When NaBiPd2F8 (I422) is calculated with r²SCAN, the E_f is -2.07 eV per atom.